Computed values

According to r²SCAN, V4Au5N3 (vanadium gold nitride) in P-6m2, hexagonal has a ρ of 13.30 g/cc, an energy of cohesion of 4.82 eV per atom and a DOS at the Fermi level of 0.466 per eV per atom.
At the r²SCAN+rVV10 level, MgSc4Te4Se in R3m, rhombohedral shows a ρ of 5.43 g/cc, a ΔE vs. competing phases of 84 meV/atom, an energy of cohesion of 4.47 eV per atom and a DOS at the Fermi level of 0.59 per eV per atom.
At the r²SCAN level, LiSc2O3 in I4/mmm shows a ρ of 3.91 g/cc, a ΔE vs. competing phases of 57 meV/atom, an energy of cohesion of 6.21 eV per atom and a DOS at the Fermi level of 0.22 per eV per atom.
According to r²SCAN, Cd3Ga2Si2As2P2S4 in P2, monoclinic has a ρ of 4.25 g/cc, a ΔE vs. competing phases of 29 meV/atom and an energy of cohesion of 3.38 eV per atom.
At the r²SCAN+rVV10 level, Ca2CdBi2 in Pm (no spin) shows a ρ of 6.61 g/cc and an energy of cohesion of 2.96 eV per atom.
At the r²SCAN level, Mg3MoAs2S2 in P63/mmc shows a ρ of 4.47 g/cc, a ΔE vs. competing phases of 42 meV/atom and an energy of cohesion of 3.85 eV per atom.
According to r²SCAN+U, rhodium vanadate in P21212, orthorhombic has a ρ of 6.06 g/cc and a ΔE vs. competing phases of 54 meV/atom.
According to r²SCAN, Ba3Ga2Ge4 (barium gallium germanide) in Cmcm, orthorhombic has a ρ of 5.58 g/cc, a ΔE vs. competing phases of 12 meV/atom, an energy of cohesion of 3.66 eV per atom and a DOS at the Fermi level of 0.35 per eV per atom.
At the SCAN level, the Sc-Os-Sn compound Sc3Os4Sn in Im-3m, cubic shows a ρ of 13.01 g/cc and a DOS at the Fermi level of 0.83 per eV per atom.
According to r²SCAN, the Fe-Ir compound FeIr8 in I4/mmm, tetragonal has a ρ of 20.98 g/cc, a ΔE vs. competing phases of 38 meV/atom, an energy of cohesion of 6.88 eV per atom and a DOS at the Fermi level of 0.87 per eV per atom.
At the r²SCAN level, filled skutterudite CeFe4Sb12 shows a ρ of 7.94 g/cc, a ΔE vs. competing phases of 47 meV/atom, an energy of cohesion of 3.25 eV per atom and a DOS at the Fermi level of 0.22 per eV per atom.
According to r²SCAN+D4, Cd2Te3I2Br2 in P-3m1, trigonal has a ρ of 5.58 g/cc and a ΔE vs. competing phases of 47 meV/atom.